With PBEsol on HSE06 geometries, we obtain for a W atom occupying a Ga lattice site in GaAs (charge +1, spin 1, about Td symmetry, nucleus: W with 4 As at 2.46 Å, part of the defect and with the most spin) (remark: transition-metal guests' couplings missed their lab check; much of the isotropic part may be the PAW potential's error; the PAW potential made test molecules' isotropic parts too large; the orbital term is left out, and may be large; the isotropic part lacks core polarization) an isotropic ¹⁸³W hyperfine coupling a of -24.7 MHz.
Calculations on C on O's site next to F on O's site in alpha-Al2O3 in R-3c (charge -3, C1 symmetry, local vibrational mode: the 2nd highest of 2) with r²SCAN (remark: its lab check passed, but had no case like this; may lie within the host's longitudinal optical band) yield a harmonic wavenumber of 900 cm-1 and a harmonic wavenumber (80-site cell, one k-point) of 909 cm-1.